Formula	System	Method	Remark	Energy of the initial state relative to the neutral dangling bond alone and HCl in the gas [eV]	Energy of the transition state relative to the neutral dangling bond alone and HCl in the gas [eV]	Energy of the final state relative to the neutral dangling bond alone and HCl in the gas [eV]	Reaction energy from separated reactants to separated products [eV]
a Si dangling bond (backed by two Si and one O) near the interface of HfO2/SiO2 on Si(001) (model 2)	0.5 Å into the Si from interface 1, the upper (001) face of Si against SiO2, total charge 0, reaction: Si• + HCl → Si-Cl + H	DFT-r2SCAN	one path at one site in one model; not checked against measurements	-0.20	0.33	-0.09	-0.03